Simulation summary

* substitutional Ir on one Si site 1.5 Å below the Si-terminated CoSi2(111) surface: BEEF-vdW on rescaled rev-vdW-DF2 geometries (remark: the same calculation in rev-vdW-DF2 missed its lab check on pure metals; the thin clean slab is slightly more stable with its upper planes slid) ΔE_sub (Ir from Ir(s), Si to Si(s)) 0.63 eV, energy change on moving the impurity to this site from an equivalent site 6.1 Å below the surface 0.27 eV
* Ir(111) slab with a single Co-for-Ir substitution at 4.4 Å depth: rev-vdW-DF2 (remark: this method missed its lab check on pure metals) substitutional formation energy referenced to ferromagnetic solid Co and to solid Ir 0.19 eV